First-principles data

Ag6Cd3Sb4Se9S3 [R3] was studied in Boltzmann equation in r2SCAN, where its mean ratio of phonon line width to phonon frequency at 300 K (DFT-BTE, r2SCAN) equals 41.39 %.
Within Boltzmann equation in r2SCAN, Al1 Fe1 N2 [P-4m2, #115] (temperature: 300) is found to have a mean ratio of phonon line width to phonon frequency at 300 K (DFT-BTE, r2SCAN) of 0.38 % and a fraction of the phonon thermal conductivity carried by interband tunneling at 300 K (r2SCAN BTE) of 0.05 %.
Within Boltzmann equation in r2SCAN, orthorhombic CrVO4 (temperature: 300) is found to have a mean ratio of phonon line width to phonon frequency at 300 K (DFT-BTE, r2SCAN) of 0.65 % and a fraction of the phonon thermal conductivity carried by interband tunneling at 300 K (r2SCAN BTE) of 0.76 %.
Within Boltzmann equation in r2SCAN, Ni2 O3 Zn1 [P-3m1, #164] (temperature: 300) is found to have a mean ratio of phonon line width to phonon frequency at 300 K (DFT-BTE, r2SCAN) of 2.80 % and a fraction of the phonon thermal conductivity carried by interband tunneling at 300 K (r2SCAN BTE) of 3.15 %.
CsRbAgTaTe4 [P-1] (temperature: 300) was studied in Boltzmann equation in r2SCAN+rVV10, where its mean ratio of phonon line width to phonon frequency at 300 K (DFT-BTE, r2SCAN) equals 9.31 %.
Within Boltzmann equation in r2SCAN, I3 K1 Sr1 [R3c, #161] (temperature: 300) is found to have a mean ratio of phonon line width to phonon frequency at 300 K (DFT-BTE, r2SCAN) of 7.80 %.
KReO4 [I41/amd] (temperature: 300) was studied in Boltzmann equation in r2SCAN, where its mean ratio of phonon line width to phonon frequency at 300 K (DFT-BTE, r2SCAN) equals 40.78 %.
Ca1 O6 Pt1 Sn2 [Cmmm, #65] (temperature: 300) was studied in Boltzmann equation in r2SCAN, where its mean ratio of phonon line width to phonon frequency at 300 K (DFT-BTE, r2SCAN) equals 1.20 % and its fraction of the phonon thermal conductivity carried by interband tunneling at 300 K (r2SCAN BTE) equals 1.00 %.
Ag3 Au1 Ge2 Mg2 Te8 [P-4, #81] (temperature: 300) was studied in Boltzmann equation in r2SCAN+rVV10, where its mean ratio of phonon line width to phonon frequency at 300 K (DFT-BTE, r2SCAN) equals 8.69 %.
Within Boltzmann equation in r2SCAN, K4ZnSeS2 [P21] is found to have a mean ratio of phonon line width to phonon frequency at 300 K (DFT-BTE, r2SCAN) of 11.30 %.
SbAsTe3 [R3m] (temperature: 300) was studied in Boltzmann equation in r2SCAN+rVV10, where its mean ratio of phonon line width to phonon frequency at 300 K (DFT-BTE, r2SCAN) equals 13.90 %.
Within Boltzmann equation in r2SCAN+rVV10, Cs6RbNaPb8 [Pa-3] (temperature: 300) is found to have a mean ratio of phonon line width to phonon frequency at 300 K (DFT-BTE, r2SCAN) of 11.00 %.